Calculated properties

Q: What does PBEsol ΔSCF on r2SCAN geometries give for zirconium at the gallium position in IGZO (InGaZnO<sub>4</sub>) (space group P2/m) (Ga and Zn ordered in rows, charge +1, atom: O with 1 Ga at 1.90 Å, 1 Zr at 2.00 Å and 2 Zn at 2.00 to 2.44 Å, 2.0 Å from the defect) (remark: such values missed their lab check)?
A: The ΔE<sub>B</sub>(O 1s) relative to the same site in the perfect lattice is 0.44 eV and the O 1s binding energy minus its site-averaged value in the defect-free lattice is 0.70 eV.